Computed values

Compound	Symmetry	Functional	Result
FeV₃O₈	Cm, #8	r²SCAN+U	formation energy -2.25 eV/atom
YMg₃Pt₃Sn₂	Amm2, #38	PBE	net magnetic moment 0.00 μB/atom
CaMgRhH₅	Imm2, #44	r²SCAN	theoretical band gap 0.82 eV
LaOs₂B₂	Fddd, #70	PBE	bulk modulus 189 GPa